Compound	Space group	Case	Theory	V_PBEsol [Å³ per atom]	PBEsol formation energy [eV per atom]	Maximum local magnetic moment (PBEsol) [μ_B]
Ca3MnN3	P6_3/m, no. 176	compare: structure	PBEsol	15.49	-0.947	1.10